Calculated properties

crystal  system  theory  remark  result
OH-covered m-HfO2(-111) (terminal hydroxyls: 2.3 nm⁻², bridging hydroxyls: 2.3 nm⁻²)  reaction RuCp2 → Ru(C5H5)* + C5H5* (RuCp2 = bis(cyclopentadienyl)ruthenium), A = 1.31 nm² per cell  rev-vdW-DF2//r2SCAN+rVV10  r2SCAN+rVV10 missed its lab check on barriers  apparent barrier (transition state vs. separated reactants) 1.45 eV
W (110), bare  reaction C8H10N* + H2 → PhNMe2 + H* at a full inhibitor layer of N,N-dimethylaniline (bound by PhNMe2 → C8H10N* + ½ H2; 2.0 per nm²), A = 1.48 nm² per cell  optB88-vdW//r2SCAN+rVV10  r2SCAN+rVV10 missed its lab check on layers' densities and losses  transition-state energy relative to the adsorbed state 0.66 eV; apparent barrier (transition state vs. separated reactants) 0.57 eV; largest barrier from any local minimum along the path 1.85 eV
clean TiN(100) surface  reaction Mo(cht)(CO)3 → C10H7MoO3* + H* (by C-H scission, on the surface's metal atoms; Mo(cht)(CO)3 = tricarbonyl(cycloheptatriene)molybdenum) at a full inhibitor layer of trimethoxy(propyl)silane (bound by Si(nPr)(OMe)3 → SiC5H13O2* + CH3O*; 1.7 per nm²), A = 1.78 nm² per cell  r2SCAN+rVV10  an unconfirmed saddle  C–H distance of the forming or breaking bond in the activated complex 1.99 Å; H–Ti distance of the forming or breaking bond in the activated complex 2.44 Å; C–Ti distance of the forming or breaking bond in the activated complex 2.12 Å
amorphous SiO2 with 4.1 OH per nm²  reaction O-H* + Cu(dmap)2 → O-Cu(dmap)* + Hdmap (Cu(dmap)2 = bis(1-dimethylamino-2-propoxo)copper), 1.45 nm² cell  r2SCAN+rVV10  one patch of a glass that a learned potential made; the slab has a lower form  length of the new Cu-O bond in the product 1.79 Å
Cu (111), bare  bis(ethylcyclopentadienyl)ruthenium adsorbed on a full inhibitor layer of 1,2-ethanedithiol (bound by ethanedithiol → C2H5S2* + ½ H2; 6.1 per nm²), less one molecule per cell,, A = 1.48 nm² per cell  transition-state theory on r2SCAN+rVV10  not checked against measurements; the reference layer relaxed to a lower form; with estimated vibrations  Arrhenius activation energy of molecular desorption at 250 °C 0.72 eV; log10 of the pre-exponential factor for molecular desorption in s⁻¹ at 250 °C 18.2; base-10 logarithm of the rate constant for desorption of the intact molecule in s⁻¹ at 150 °C 9.6; base-10 logarithm of the rate constant for desorption of the intact molecule in s⁻¹ at 250 °C 11.3; base-10 logarithm of the rate constant for desorption of the intact molecule in s⁻¹ at 350 °C 12.4
bare Ru(0001)  reaction C8H17S* + H2 → OctSH + H* at a full inhibitor layer of 1-octanethiol (bound by OctSH → C8H17S* + ½ H2; 5.7 per nm²), 1.57 nm² cell, gas at 10 Pa  transition-state theory on optB88-vdW//r2SCAN+rVV10  r2SCAN+rVV10 missed its lab check on layers' densities and losses; a lower path may exist  log10(k_rev/s⁻¹) at 250 °C 12.8; log10 of the reaction probability per impingement at T = 250 °C -25.8
(2×1)-O/Mo(110) with 1/2 ML of O at 3-fold sites  MoCl5 adsorbed on a full inhibitor layer of aniline (bound by aniline → C6H6N* + ½ H2; 3.9 per nm²), less one molecule per cell,, A = 1.82 nm² per cell  r2SCAN+rVV10  not checked against measurements; the adsorbed precursor is ionized, so this holds only at about one per cell  molecular E_ads, negative for exothermic adsorption -1.36 eV